r2SCAN+rVV10 gives Mo2SiS6 (Cmm2) a modulus of rigidity of 20 GPa and a modulus of elasticity of 49 GPa.

r2SCAN+rVV10 gives RhSeCl (R3m) a modulus of rigidity of 20 GPa and a modulus of elasticity of 51 GPa.

r²SCAN gives Tl4RhNb3O14 (R-3m) a modulus of rigidity of 73 GPa and a modulus of elasticity of 189 GPa.

r²SCAN gives Mn2Fe6GeAs7 (Pm) a modulus of rigidity of 73 GPa and a modulus of elasticity of 170 GPa.

r2SCAN+D4 gives YGeTe (P-3m1) a modulus of rigidity of 13 GPa and a modulus of elasticity of 33 GPa.

r²SCAN predicts that Lu3Co34Ga33 (P4/m) has a modulus of rigidity of 79 GPa and a modulus of elasticity of 205 GPa.

r2SCAN+rVV10 gives BaCaAl4Si4O16 (P-3) a modulus of rigidity of 43 GPa and a modulus of elasticity of 114 GPa.

r²SCAN predicts that Sn2GeMo3O12 (Pnma) has a modulus of rigidity of 14 GPa and a modulus of elasticity of 33 GPa.

r²SCAN predicts that Ti3Ta2Re4Pd (P4/mmm) has a modulus of rigidity of 109 GPa and a modulus of elasticity of 284 GPa.

r²SCAN gives CoTi3TaO10 (C2/m) a modulus of rigidity of 71 GPa and a modulus of elasticity of 189 GPa.

r²SCAN gives ScInO2 (R-3m) a modulus of rigidity of 70 GPa and a modulus of elasticity of 178 GPa.

r²SCAN predicts that Ac2NiSi (Amm2) has a modulus of rigidity of 19 GPa and a modulus of elasticity of 50 GPa.